First-principles data

r2SCAN run on Sr6PbO8 [Fm-3m] finished: nearest neighbours (Pb–O) = 2.24 Å, nearest neighbours (Sr–O) = 2.55 Å
r2SCAN run on ScCu4Al [F-43m] finished: nearest neighbours (Cu–Cu) = 2.43 Å, nearest neighbours (Cu–Al) = 2.86 Å, nearest neighbours (Sc–Cu) = 2.86 Å
r2SCAN run on Sc2Rh5In [Pbam] finished: nearest neighbours (Sc–Rh) = 2.67 Å, nearest neighbours (Rh–In) = 2.70 Å, nearest neighbours (Rh–Rh) = 2.70 Å
r2SCAN run on HfZr4Ag [P4/mmm] finished: nearest neighbours (Zr–Ag) = 3.03 Å, nearest neighbours (Zr–Zr) = 3.17 Å, nearest neighbours (Hf–Zr) = 3.18 Å
r2SCAN+rVV10 run on AgTeSe [I4mm] finished: nearest neighbours (Te–Se) = 2.64 Å, nearest neighbours (Ag–Se) = 2.81 Å, nearest neighbours (Ag–Te) = 2.82 Å
r2SCAN run on Hf6FeRh5 [Cmmm] finished: nearest neighbours (Hf–Fe) = 2.78 Å, nearest neighbours (Hf–Rh) = 2.79 Å
r2SCAN+rVV10 run on SrYCuTe3 [Pnma] finished: nearest neighbours (Cu–Te) = 2.61 Å, nearest neighbours (Y–Te) = 3.04 Å, nearest neighbours (Sr–Te) = 3.35 Å
r2SCAN run on Ba2AuGa7 [P4mm] finished: nearest neighbours (Ga–Ga) = 2.63 Å, nearest neighbours (Au–Ga) = 2.64 Å, nearest neighbours (Ba–Ga) = 3.44 Å
r2SCAN+rVV10 run on TlAg3Br2Cl6 [C2/m] finished: nearest neighbours (Tl–Cl) = 2.47 Å, nearest neighbours (Ag–Cl) = 2.51 Å, nearest neighbours (Ag–Br) = 2.66 Å
r2SCAN+rVV10 run on C2H14Cl2CuN10O14 [P-1] finished: nearest neighbours (Cu–N) = 1.98 Å
r2SCAN run on Sm2BiHO [I-4m2] finished: nearest neighbours (Sm–H) = 2.33 Å, nearest neighbours (Sm–O) = 2.33 Å, nearest neighbours (Sm–Bi) = 3.40 Å
r2SCAN run on Y7In [Fm-3m] finished: nearest neighbours (Y–In) = 3.54 Å, nearest neighbours (Y–Y) = 3.54 Å
r2SCAN+rVV10 run on K2YbCuCl6 [Fm-3m] finished: nearest neighbours (Cu–Cl) = 2.45 Å, nearest neighbours (Yb–Cl) = 2.60 Å, nearest neighbours (K–Cl) = 3.57 Å
r2SCAN run on Y6P3SeS2 [C2/m] finished: nearest neighbours (Y–P) = 2.75 Å, nearest neighbours (Y–S) = 2.85 Å, nearest neighbours (Y–Se) = 2.90 Å
r2SCAN run on Ti6IrZn5 [Cmmm] finished: nearest neighbours (Ti–Ir) = 2.67 Å, nearest neighbours (Ti–Zn) = 2.69 Å
r2SCAN+rVV10 run on Li3Ba2GaBi4 [P-4m2] finished: nearest neighbours (Li–Bi) = 2.77 Å, nearest neighbours (Ga–Bi) = 2.88 Å, nearest neighbours (Li–Ba) = 3.75 Å
r2SCAN+U run on AgCo2GaF8 [C2/m] finished: nearest neighbours (Ga–F) = 1.88 Å, nearest neighbours (Co–F) = 2.01 Å, nearest neighbours (Ag–F) = 2.24 Å
r2SCAN run on KCoVSe3 [P21/m] finished: nearest neighbours (Co–Se) = 2.31 Å, nearest neighbours (V–Se) = 2.53 Å, nearest neighbours (K–Se) = 3.23 Å
r2SCAN run on V4Mn3Ni [Pmmm] finished: nearest neighbours (V–Ni) = 2.53 Å, nearest neighbours (V–Mn) = 2.54 Å
r2SCAN+rVV10 run on RbPuSeS [R3m] finished: nearest neighbours (Pu–S) = 2.83 Å, nearest neighbours (Pu–Se) = 2.93 Å, nearest neighbours (Rb–Se) = 3.39 Å
r2SCAN run on ordered K0.25Na0.75AlGeO4 [P21] finished: nearest neighbours (Al–O) = 1.74 Å, nearest neighbours (Ge–O) = 1.74 Å, nearest neighbours (Na–O) = 2.37 Å, nearest neighbours (K–O) = 2.84 Å
r2SCAN run on ScFe4In [F-43m] finished: nearest neighbours (Fe–Fe) = 2.49 Å, nearest neighbours (Fe–In) = 2.94 Å, nearest neighbours (Sc–Fe) = 2.94 Å
r2SCAN+rVV10 run on Sc3BiSb2 [Immm] finished: nearest neighbours (Sc–Sb) = 2.93 Å, nearest neighbours (Sc–Bi) = 2.95 Å
r2SCAN run on Rb2SrCu3F12 [C2/m] finished: nearest neighbours (Cu–F) = 1.86 Å, nearest neighbours (Sr–F) = 2.47 Å, nearest neighbours (Rb–F) = 2.74 Å
r2SCAN+U+rVV10 run on Rb3Co2Cl8 [R-3m] finished: nearest neighbours (Co–Cl) = 2.21 Å, nearest neighbours (Rb–Cl) = 3.16 Å
r2SCAN+rVV10 run on K3Np2HfS6 [C2/m] finished: nearest neighbours (Hf–S) = 2.61 Å, nearest neighbours (Np–S) = 2.81 Å, nearest neighbours (K–S) = 3.09 Å
r2SCAN+rVV10 run on C10H13N3O6 [P1] finished: nearest neighbours (H–N) = 1.02 Å, nearest neighbours (C–H) = 1.07 Å, nearest neighbours (H–O) = 1.08 Å, nearest neighbours (C–O) = 1.23 Å, nearest neighbours (C–C) = 1.34 Å
r2SCAN+U run on PuGeF6 [R-3m] finished: nearest neighbours (Pu–F) = 2.17 Å, nearest neighbours (Ge–F) = 2.21 Å
r2SCAN run on RbK5F6 [C2/m] finished: nearest neighbours (K–F) = 2.62 Å, nearest neighbours (Rb–F) = 2.75 Å
r2SCAN run on Al2O3 [Pm] finished: nearest neighbours (Al–O) = 1.72 Å
r2SCAN run on YPd4CuSn2 [R-3m] finished: nearest neighbours (Pd–Cu) = 2.53 Å, nearest neighbours (Pd–Sn) = 2.72 Å, nearest neighbours (Y–Pd) = 2.97 Å
r2SCAN run on CeCoSi [P4/nmm] finished: nearest neighbours (Co–Si) = 2.33 Å, nearest neighbours (Ce–Co) = 2.96 Å